O vacancy with one H inside, in amorphous InNbO (cation ratio In:Nb = 5:1), total charge -1, r(H–In)₁ = 1.84 Å, r(H–In)₂ = 2.01 Å, r(H···O) = 2.60 Å to the nearest O by r2SCAN meta-GGA (remark: a learned potential made the glass; this method's wavenumbers just missed their lab check) → ω_max of H (harmonic) 1366 cm⁻¹, Bader atomic charge of H -0.44 e